HSE06-D3//r2SCAN+rVV10 gives SiCl4/wz-ZnO(10-10) (clean) (coverage 0.75 per nm², reacted: split into SiCl3 (on O and Zn) and Cl (on Zn), 1 Si-Cl bond opened) (remark: not checked against measurements; other products may be lower) a reactive adsorption energy relative to the gas-phase molecule (negative = exothermic) of -2.92 eV.
RPBE//rev-vdW-DF2 gives the N-transfer step from adsorbed CH3C(CH2)(CH3)N to the Mo(110) surface, CH3C(CH2)(CH3)N* → CH3C(CH2)CH3* + N* an Ea from the adsorbed reactant of 0.68 eV.
RPBE ΔSCF on r2SCAN+rVV10 geometries predicts that a Cl atom (bonded to Ti of the surface; one of 2 alike) of the adsorbed product of the step MoO2Cl* → MoO2* + Cl* (earlier: MoO2Cl2 dissociates at its bond to Cl) on TiN(100) (clean surface) (surface coverage 0.86 nm⁻²) (remark: its lab check passed, but had no case like this; the product may have lower forms) has a Cl 2p3/2 core-level binding energy (CLBE, Fermi-level reference, aligned to one measured peak) of 197.94 eV.
r2SCAN+rVV10 predicts that individual Ga atom on free-standing graphene with a pore-6 defect (six atoms of one ring removed), its 6 edge atoms each decorated with a single H (remark: this method missed its lab check) has an E_bind at the most favourable binding site, free-atom reference, positive when bound of 1.16 eV, a relative energy of the permeation transition state (reference: isolated atom) of 0.61 eV, an E_f at the lowest-energy site (μ_Ga = bulk Ga) of 1.87 eV, a formation energy of the pass-through transition state, referenced to bulk Ga of 3.64 eV, an energy at the most stable site relative to an adatom on the pristine sheet of -0.18 eV and an energy relative to an adatom on the pristine sheet at the transition state for passing through of 1.59 eV.
ωB97M-V/SMD//B3LYP-D4 with no outer waters and a literature proton hydration energy predicts that the aqueous half-reaction [Cu(C5H7NO4)(H2O)3] + e⁻ ⇌ [Cu(C5H7NO4)(H2O)]⁻ + 2 H2O (ligand, in any protonation state: L-glutamate) (remark: this method missed its lab check; the method's mean absolute error on like measurements is 0.49 V) has a standard reduction potential E° versus the standard hydrogen electrode of 0.17 V.
r2SCAN+rVV10 gives a free-standing cubic (P-43m) ZrO2(111) slab with 8 cation layers (clean slab with symmetry constraints) (remark: not checked against measurements; keeps its phase only while its symmetry is held) a ⟨d_bond⟩ in cation layer 7 from the higher-E_vac face of 2.179 Å and a ⟨d_bond⟩ in cation layer 8 from the higher-E_vac face of 2.180 Å.
RPBE on rescaled PBEsol geometries predicts that adsorbed atomic O on the (111) surface of Cu (Fm-3m) (unreconstructed, with the A step (close-packed, with a square microfacet), on the vicinal (557) surface with terraces 12.4 Å wide, one O per 7.6 Å of step, with O at the step, in an hcp hollow, bonded to 2 Cu of the step's edge and 1 Cu of the terrace) (remark: not checked against measurements) has an energy relative to the most stable terrace site of -0.20 eV.
rev-vdW-DF2//r2SCAN+rVV10 gives the etch step (*O)3SiF + SF4(g) → (*O)2SiF2 + *OSF3 (SF4 breaking the Si-O back bond) on α-cristobalite SiO2(101) with 4.9 single silanols per nm² (1.63 nm² cell) (remark: not checked against measurements) an E_ads of the reactant (negative if bound) of -0.52 eV and a product energy minus the sum of the isolated reactant energies of 0.65 eV.